formula	space group	system	theory	remark	result
otherwise clean 2×1-reconstructed Si(001) with one P atom at the closest like top site that shares no bond with the site	-	reaction SiH2Cl* → SiH2* + Cl* (decomposition of an adsorbed fragment; the group's Cl moves to a surface Si atom that is three or more bonds from its site, and its Si atom bonds to a surface Si atom that is two bonds from its site) at the two atoms of one dimer (Si-SiH2Cl and Si-Cl), 2.36 nm² cell	RPBE//r2SCAN+rVV10	not checked against measurements; a state with two lone dangling bonds may have a lower, spin-polarized form; its electronic state is in doubt; the reference surface relaxed to a lower form	reaction energy (negative = exothermic) -0.25 eV
reactant complex of the gas-phase abstraction Co(acac)2 + CH3 → Co(CH3C(O)CHC(CH2)O)(acac) + CH4	-	quintet; acac: acetylacetonate	PW6B95-D3(BJ)//ωB97X-D3(BJ)	not checked against measurements	enthalpy minus the summed enthalpies of the isolated reactants, all at 298 K -6.7 kJ mol⁻¹
wurtzite GaN	P63mc	Ir at the Ga position, charge 0, spin 1, about Cs symmetry, nucleus: N with 3 Ga at 1.91 to 1.96 Å and 1 Ir at 2.04 Å, 2.04 Å from the atom with the most spin, mean of 2 alike	HSE	-	principal component of A(¹⁴N) with the smallest absolute value 3.87 MHz; ¹⁴N HFC principal value A_ii (second largest in magnitude) 7.57 MHz; ¹⁴N hyperfine A-tensor eigenvalue with the largest absolute value 12.4 MHz; core-polarization contribution to the ¹⁴N isotropic hyperfine coupling constant -3.19 MHz
cubic BAs	-	Fe interstitial, charge +1, 3 unpaired electrons	r2SCAN + T-matrix	not checked against measurements; leaves out scattering by the defect's spin or reorientation; rough, as its electronic state depends on the k-points	ν_res, lowest resonant scattering frequency of phonons, sharp or broad, from phase shifts 4.2 THz